Simulation summary

compound	symmetry	method	lead of parallel spins by the RPA [meV per magnetic atom]
Mg3Mo2O6	C2/m	the RPA on the spins' coupling (on r2SCAN+U's orbitals)	-448